manganese sulfide [Cmc21], Sb_S center, 1 in 16 by PBEsol => substitution energy 2.5 eV
In2Ga2AlN5 [Cm], As substituting for N (next to 2 Ga and 2 In), 1 in 25 by rev-vdW-DF2 (remark: doubtful: it includes the strain energy of another functional's geometry) => substitution energy 2.6 eV
GeSi8C [Imm2], As_Si center (site 5 of 8), 1 in 40 by r²SCAN => substitution energy 0.3 eV
V-Ni-Zn compound VNi2Zn [P4/mmm], Cd_Zn center, 1 in 8 by OFR2 (remark: doubtful: it includes the strain energy of another functional's geometry) => substitution energy 1.1 eV
Ca6In2O (calcium indium oxide) [Fm-3m], C_O center, 1 in 4 by r²SCAN => substitution energy 6.7 eV
CuAl2-type AgIn2, Li_In center, 1 in 16 by r²SCAN+rVV10 => substitution energy -0.4 eV
La4GePTe2 [P2/m], S_P center, 1 in 4 by r²SCAN+SOC (remark: doubtful: it includes the strain energy of another functional's geometry) => substitution energy -1.1 eV
Cd3HgZn4S8 [Pm], Al substituting for Cd (site 3 of 3), 1 in 6 by PET-MAD-S 1.6 (machine-learned potential) => substitution energy -1.1 eV
ordered Mg0.5Zn0.5Se [Cm], Cd_Zn center (site 1 of 4), 1 in 8 by optB86b-vdW (remark: doubtful: it includes the strain energy of another functional's geometry) => substitution energy 0.3 eV
HfCo2NiSi5 [P3m1], Sn substituting for Si (site 5 of 5), 1 in 20 by SevenNet-0 (machine-learned potential) => substitution energy 0.9 eV
Hf4NiSi (hafnium nickel silicide) [P4/mcc], Cu_Ni center, 1 in 4 by r²SCAN+rVV10 (remark: doubtful: it includes the strain energy of another functional's geometry) => substitution energy 0.7 eV
Ge [P43212], Au substituting for Ge (site 1 of 2), 1 in 48 by SevenNet-l3i5 (machine-learned potential) => substitution energy 0.4 eV
titanium monoselenide [P-6m2], Te_Se center, 1 in 18 by HSE06 (remark: doubtful: it includes the strain energy of another functional's geometry) => substitution energy 1.5 eV
Nb3In [Pm-3n], Li substituting for In, 1 in 8 by PBEsol => substitution energy 1.8 eV
Ga4N2AsSb [P-4m2], Te substituting for Sb, 1 in 4 by PBEsol (remark: doubtful) => substitution energy -0.1 eV
Ba-Ag-Zn-Ga compound Ba2Ag4Zn3Ga [C222], Pt_Ag center (site 1 of 3), 1 in 12 by r²SCAN+SOC (remark: doubtful: it includes the strain energy of another functional's geometry) => substitution energy -1.1 eV
Pt-Pd-Au-Bi compound PtPdAuBi [F-43m], Mg_Bi center, 1 in 8 by r²SCAN+SOC => substitution energy -1.7 eV
AgCuS [Cmcm], P substituting for S, 1 in 8 by BLYP+D3(BJ) (remark: doubtful: it includes the strain energy of another functional's geometry) => substitution energy 1.1 eV
MgIn2SnAs4 (magnesium indium tin arsenide) [I-42m], Zn_Mg center, 1 in 4 by r²SCAN+SOC (remark: doubtful: it includes the strain energy of another functional's geometry) => substitution energy 0.7 eV
Zr6GaBi [Pm-3], Hg substituting for Ga, 1 in 4 by HSE06 => substitution energy 0.2 eV
tetragonal yttrium dicarbide [I4/mmm], P_C center, 1 in 16 by PET-MAD-S 1.6 (machine-learned potential) => substitution energy 0.4 eV
Ti3Zn2Ga [C2/m], Al substituting for Ga, 1 in 6 by PET-OMat-S (machine-learned potential) => substitution energy 0.2 eV
Ir-Rh compound IrRh [R-3m], Co_Ir center, 1 in 16 by HSE06 (remark: doubtful: it includes the strain energy of another functional's geometry) => substitution energy -0.4 eV
Y2NiGe3 [P6/mmm], Zn substituting for Ni, 1 in 4 by HSE06 (remark: doubtful) => substitution energy 1.4 eV
Ti2Ge (titanium germanide) [P31m], Al_Ge center (site 1 of 2), 1 in 9 by HSE06 => substitution energy 1.8 eV
strontium hafnate [Cmcm], Mg_Sr center (4-fold site), 1 in 8 by PET-OMat-S+D3(BJ) (machine-learned potential) => substitution energy 2.1 eV
stannite-type copper zinc germanium sulfide, Cr_Cu center, 1 in 10 by HSE06 (remark: doubtful: it includes the strain energy of another functional's geometry) => substitution energy 0.2 eV
LiAuP2 (lithium gold phosphide) [Cc], Pd_Au center, 1 in 10 by LDA (remark: doubtful: it includes the strain energy of another functional's geometry) => substitution energy 0.2 eV
wolframite-type InVO4 [P2/c], Br substituting for O (2-fold site), 1 in 16 by r²SCAN => substitution energy 2.8 eV
ordered Ga0.75Al0.25P [I212121], Ge_Al center, 1 in 4 by r²SCAN => substitution energy 2.3 eV
TiCoSi (titanium cobalt silicide) [P-62m], In_Ti center, 1 in 9 by r²SCAN+SOC (remark: doubtful: it includes the strain energy of another functional's geometry) => substitution energy 3.0 eV
MgTi5N6 [C2/m], W substituting for Ti (site 3 of 3), 1 in 15 by r²SCAN+SOC (remark: doubtful: it includes the strain energy of another functional's geometry) => substitution energy 3.5 eV